compound; case; functional; remark; result
gas-phase reaction YCl3 → YCl2 + Cl; -; ωB97M(2)//PBE0-D3(BJ); not checked against measurements; bond dissociation enthalpy at 298 K 507.1 kJ/mol
gas-phase reaction TaCl(OiPr)4 → TaCl(OiPr)3 + OiPr; -; PBE0-D3(BJ); not checked against measurements; "bond dissociation enthalpy at 298 K 422.7 kJ/mol; reaction entropy at 298 K and 1 bar 197 J/(mol K)"
gas-phase reaction LaCp2I → LaCp2 + I; -; r2SCAN-D4//PBE0-D3(BJ); not checked against measurements; bond dissociation enthalpy at 298 K 383.6 kJ/mol
gas-phase reaction WOCl4(NH3) → WOCl4 + NH3; -; r2SCAN-D4//PBE0-D3(BJ); this method missed its lab check; bond dissociation enthalpy at 298 K 88.8 kJ/mol
gas-phase reaction WO2(NEt2)2 → WO2(NEt2) + NEt2; -; CCSD(T)//PBE0-D3(BJ); not checked against measurements; bond dissociation enthalpy at 298 K 371.6 kJ/mol
the gas-phase reaction Si(NH2)3(NMe2) → Si(NH2)3 + NMe2; -; CCSD(T)//PBE0-D3(BJ); not checked against measurements; bond dissociation enthalpy at 298 K 421.4 kJ/mol
gas-phase reaction Zr(NMe2)2 → Zr(NMe2) + NMe2; -; CCSD(T)//PBE0-D3(BJ); "not checked against measurements; a ground state's spin is unsure"; bond dissociation enthalpy at 298 K 380.4 kJ/mol
gas-phase reaction AsI2 → AsI + I; -; ωB97M(2)//PBE0-D3(BJ); -; bond dissociation enthalpy at 298 K 191.4 kJ/mol
gas-phase reaction BMe3(SMe2) → BMe3 + Me2S; -; CCSD(T)//PBE0-D3(BJ); -; bond dissociation enthalpy at 298 K 35.5 kJ/mol
gas-phase reaction SbH2Ph → SbH2 + Ph; -; CCSD(T)//PBE0-D3(BJ); not checked against measurements; bond dissociation enthalpy at 298 K 278.5 kJ/mol
gas-phase reaction AlHMe2 → AlMe2 + H; -; r2SCAN-D4//PBE0-D3(BJ); not checked against measurements; bond dissociation enthalpy at 298 K 339.4 kJ/mol
the gas-phase reaction Ir(Me-amd)(C2H4)2 → Ir(Me-amd)(C2H4) + C2H4; Me-amd: N,N'-dimethylacetamidinato; PBE0-D3(BJ); not checked against measurements; "bond dissociation enthalpy at 298 K 213.4 kJ/mol; reaction entropy at 298 K and 1 bar 174 J/(mol K)"
gas-phase reaction AlCl2(OtBu) → AlCl(OtBu) + Cl; -; ωB97M-V//PBE0-D3(BJ); not checked against measurements; "bond dissociation enthalpy at 298 K 498.5 kJ/mol; Gibbs energy of reaction at 298 K and 1 bar 457 kJ/mol; Gibbs energy of reaction at 500 K and 1 bar 429 kJ/mol; Gibbs energy of reaction at 700 K and 1 bar 401 kJ/mol"
gas-phase reaction ZnCp2 → ZnCp + Cp; -; ωB97M-V//PBE0-D3(BJ); not checked against measurements; "bond dissociation enthalpy at 298 K 247.3 kJ/mol; Gibbs energy of reaction at 298 K and 1 bar 198 kJ/mol; Gibbs energy of reaction at 500 K and 1 bar 162 kJ/mol; Gibbs energy of reaction at 700 K and 1 bar 126 kJ/mol"
gas-phase reaction GaMe3(PH3) → GaMe3 + PH3; -; ωB97M-V//PBE0-D3(BJ); this method missed its lab check; "bond dissociation enthalpy at 298 K 26.3 kJ/mol; Gibbs energy of reaction at 298 K and 1 bar -15 kJ/mol; Gibbs energy of reaction at 500 K and 1 bar -43 kJ/mol; Gibbs energy of reaction at 700 K and 1 bar -70 kJ/mol"
gas-phase reaction Fe(chd)(CO)3 → Fe(chd)(CO)2 + CO; chd: 1,3-cyclohexadiene; PBE0-D3(BJ); "this method missed its lab check; a ground state's spin is unsure"; "bond dissociation enthalpy at 298 K 199.2 kJ/mol; reaction entropy at 298 K and 1 bar 166 J/(mol K)"